DFT results

Calculations on Hf in place of one Mo atom 0.1 Å below the Mo/Si-terminated tetragonal MoSi2(110) surface with rev-vdW-DF2 (remark: this method missed its lab check on pure metals) yield a substitutional formation energy E<sub>form</sub> (Hf supplied by solid hafnium, Mo removed to solid molybdenum) of -0.25 eV and an energy change on moving the impurity to this site from an equivalent site 4.6 Å below the surface of -1.17 eV.
Calculations on one Ge adatom on a bare (001)-oriented surface of the tetragonal W<sub>2</sub>N polymorph with the β-Mo<sub>2</sub>N crystal structure with rev-vdW-DF2 (remark: not checked against measurements; the surface is metastable, as it has a lower form) yield an adsorption energy referenced to the isolated gas-phase atom (negative if bound) of -5.259 eV.
Calculations on the gas-phase protolysis AlH(CH3)2 + (CH3)2NNH2 → Al(CH3N(CH3)NH)(CH3)2 + H2 with PW6B95-D3(BJ)//ωB97X-D3(BJ) yield a H(products) − H(reactants) at 298 K of -96.3 kJ mol⁻¹.
With HSE06 on r²SCAN geometries, we obtain for an O atom (bonded to 3 In and 1 Zn; 3.67 Å from the defect) at interstitial H (charge -1; as a hydroxyl; nearest metals Zn at 2.2 Å, In at 2.4 Å, In at 2.5 Å, In at 2.7 Å and In at 3.1 Å) in amorphous In-Zn oxide (In:Zn = 5:1) (remark: such values missed their lab check; a learned potential made the glass; the structure isn't a minimum in HSE06; it may ionize in a larger cell; metals trap two of the electrons, and in HSE06 such forms are almost never as stable as charge +1; includes a lasting rearrangement of the glass) a ¹⁷O C_Q of 1.30 MHz.
Calculations on S on N's site next to a vacancy of Ga in wurtzite GaN (space group P63mc) (net spin 2 μB at charge 0 and 1 μB at charge -1) with HISS yield a mass-weighted displacement ΔQ between charge states 0 and -1 of 1.66 amu^½ Å and a maximum ionic displacement between the 0 and -1 charge states of 0.10 Å.
With HSE, we obtain for Co<sub>Mg</sub> in periclase (MgO) (net spin 2 μB at charge +1 and 3 μB at charge 0, in a metastable form at charge +1) (remark: a lower electronic state was found) an ε(1+/0) − E<sub>v</sub> of 1.40 eV and an E<sub>c</sub> − ε(1+/0) of 5.14 eV.
With rev-vdW-DF2, we obtain for the reaction RuCl4* + AlCl3* → AlCl4* + RuCl3* on Al/Ru-terminated RuAl(110) (remark: this method puts whole depositions too far uphill) a reaction energy with each species adsorbed separately of 0.87 eV.
With HSE06 on r²SCAN+rVV10 geometries, we obtain for ZrSSe(S-Zr-Se)/HfSe<sub>2</sub> in AbC BcA stacking, ZrSSe on top and its atoms listed from the bottom (sites lettered from the bottom, anions in capitals, strained to a common lattice) (remark: not checked against measurements) a calculated band gap of 1.07 eV.
With B3LYP-D4/C-PCM with no outer waters, we obtain for aqueous-phase [Mn(SO<sub>4</sub>)(OH)(H<sub>2</sub>O)<sub>4</sub>]− (distorted octahedral, sextet, ligand bound by 1 sulfuryl O; ligand, in any protonation state: sulfate) a sulfuryl O–Mn bond distance of 2.144 Å, a r(Mn-OH) of 2.051 Å, a d<sub>min</sub>(Mn–OH2) of 2.252 Å and a longest Mn–OH2 bond length of 2.472 Å.
Calculations on a Zn atom (bonded to 4 O; 3.71 Å from the defect) at an O vacancy (charge +2; the missing O was bonded to 3 Ga; nearest metals Ga at 1.5 Å, Ga at 2.0 Å, Ga at 2.8 Å, Ga at 3.0 Å and Ga at 3.4 Å) in amorphous gallium-zinc oxide (5:1 Ga:Zn) with r²SCAN (remark: not checked against measurements; a learned potential made the glass; without the cell's charged background, about 0.2 eV higher per unit of positive charge; with the core hole its sign may differ) yield an initial-state contribution to the Zn 1s binding energy shift from the average over Zn atoms in the defect-free film of 0.08 eV and a change in the atom's initial-state Zn 1s binding energy on introducing the defect of -0.31 eV.
Calculations on interstitial Ti in rock-salt PbSe (space group Fm-3m) (with the pure elements as reservoirs) with r²SCAN+rVV10 with HSE06 band edges (remark: a lower state may be missing; not checked against measurements) yield an energy of defect formation with the Fermi level at the gap centre of -0.22 eV and an equilibrium charge state for a mid-gap Fermi level of 4 e.
With r²SCAN on r²SCAN+rVV10 geometries, we obtain for an O atom (in ClMoO2; bonded to Mo) of reacted MoO2Cl2 (split into ClMoO2 (on Ga and O) and Cl (on Ga)) on pristine β-Ga<sub>2</sub>O<sub>3</sub>(010) (coverage 0.73 per nm²) (remark: the surface is metastable, as it has a lower form; other products may be lower; less sure, as electrons probably drifted into a level that the hole pulls down) a Bader charge of O with the core hole (hole charge included) of -0.48 e and a Bader electrons gained by the adsorbate upon core-hole creation (overestimates the charge transfer) of 0.52.
Calculations on an O atom (bonded to 3 In and 1 Zn at 2.13 to 2.27 Å) in amorphous 10:1:1 indium-gallium-zinc oxide (defect-free, quenched sample 6) with LAK on r²SCAN geometries (remark: such values missed their lab check; a learned potential made the glass) yield a ¹⁷O C_Q of 2.53 MHz.
With r²SCAN on HSE06 geometries, we obtain for the Li<sub>i</sub>–Au<sub>Si</sub> pair in diamond cubic Si (space group Fd-3m) (charge +1, spin 3/2, about C3v symmetry, nucleus: Si with 4 Si at 2.35 to 2.36 Å, 5.86 Å from the atom with the most spin, mean of 3 alike) (remark: the ground state is unsure; the isotropic part lacks core polarization) a ²⁹Si isotropic hyperfine coupling constant of -6.68 MHz and an anisotropic part b of the silicon-29 hyperfine interaction (where A∥ = a + 2b) of -1.77 MHz.
With r²SCAN, we obtain for the C<sub>i</sub>–Cl<sub>C</sub> pair in 4H-SiC (on the hexagonal site of C, net spin 1 μB at charge 0 and 0 μB at charge -1) (remark: it has rearranged away from the named sites) a mass-weighted displacement ΔQ between charge states 0 and -1 of 0.79 amu^½ Å and a maximum ionic displacement between the 0 and -1 charge states of 0.07 Å.
Calculations on the reaction Rh(acac)(cod)* → Rh(cod)* + acac* on Rh(111) precovered with 5.7 NH per nm² (1.57 nm² cell, acac: acetylacetonate, cod: 1,5-cyclooctadiene) with r²SCAN+rVV10//rev-vdW-DF2 (remark: the same calculation in rev-vdW-DF2 missed its lab check on clean surfaces' barriers; any barrier to entering the layer is left out; the slab's lower magnetic state isn't used) yield a transition-state energy referenced to the vapor-phase reactant of -0.87 eV.